Calculated properties

Q: What does r2SCAN+D4 give for Y2IrAuBi2 (No. 115)?
A: The theoretical density is 10.78 g/cm^3, the decomposition energy ΔEd (compound minus competing phases) is -23 meV per atom and the total DOS at the Fermi energy is 0.02 per eV per atom.

Task: estimate the PBEsol result for Y2CoN2 (No. 139).
Answer: theoretical density 6.31 g/cm^3, decomposition energy ΔEd (compound minus competing phases) 139 meV per atom and total DOS at the Fermi energy 0.56 per eV per atom